DFT results

[r²SCAN] Ca₃TeO₆ (R3̄): E_form = -2.62 eV/atom
[r2SCAN+rVV10] LiMg₆InO₈ (I4/mmm): bulk modulus = 163 GPa
[r2SCAN+rVV10] chalcopyrite-type LiPN₂(100): surface energy γ = 2.55 J/m^2
[r2SCAN+rVV10] InGaS₃ (R3m): V/N = 22.0 A^3/atom
[r2SCAN+rVV10] Ba₂O (P4/nmm): density = 3.94 g/cm³, ΔE vs. competing phases = 52 meV per atom, cohesive energy = 4.27 eV/atom, total density of states (TDOS) at EF = 0.36 per eV per atom
[r²SCAN] Co₁₄Al(111) (P4₂/mnm): surface energy γ = 2.40 J/m^2
[r2SCAN+rVV10] half-Heusler ZrCoSb (F-43m): E_form = -0.78 eV/atom
[r2SCAN+rVV10] Lu2SiO5 (P21/c): Debye-averaged speed of sound = 2.85 km/s, maximum sound velocity over all directions = 6.20 km/s, minimum sound velocity over all directions = 1.46 km/s, acoustic impedance Z (polycrystal) = 39.7 MRayl, Cahill minimum thermal conductivity κ_min at 300 K = 0.97 W/(m K)
[r²SCAN] LaBiAl₂O₆ (Cmc2₁): net magnetic moment μ = 0.00 μB per atom
[r²SCAN] ZnSnN₂ (Pmc2₁): bulk modulus = 153 GPa
[r²SCAN] RuIr(0001) (P6̄m2), slab: large: H₂O adsorption energy (r2SCAN) = -0.61 eV, NH₃ adsorption energy (r2SCAN) = -1.14 eV, H₂O adsorption energy minus NH₃ adsorption energy with the r2SCAN meta-GGA functional = 0.54 eV
[r2SCAN+rVV10] 2H-NbSe₂, no spin: E_form = -0.99 eV/atom